{"compound": "AlCp adsorbed on Al/Cu-terminated θ-CuAl2(101)", "method": "detailed balance with unit sticking on optB88-vdW//rev-vdW-DF2", "remark": "the same calculation in rev-vdW-DF2 missed its lab check on binding energies", "log10 of the desorption rate constant in s⁻¹ (200 °C)": 0.0, "log10 of the desorption rate constant in s⁻¹ (300 °C)": 2.7, "log10 of the desorption rate constant in s⁻¹ (400 °C)": 4.6}